Simulation summary

Crystal  System  Theory  Remark  ⟨d⟩ of the stretching bonds [Å]  Interatomic force constant along the bond axis, from the Cartesian Hessian [eV/Å²]  Portion of the band attributable to the stated motion [%]
amorphous SiO2 surface model (OH coverage = 4.1 nm⁻²)  band of the Si-O stretch of OH bonded to Si (the higher in wavenumber of 2 such; 2 modes per cell) at the reacting site before the step O-H* + O-Hf(C5H5)(NMe2)2* → (O)2Hf(C5H5)(NMe2)* + HNMe2 (earlier: HfCp(NMe2)3 binds at O-H and loses NMe2 as HNMe2), 1.5 nm² surface cell  r2SCAN+rVV10  one small patch, and a learned potential made the glass  1.601  30.5  68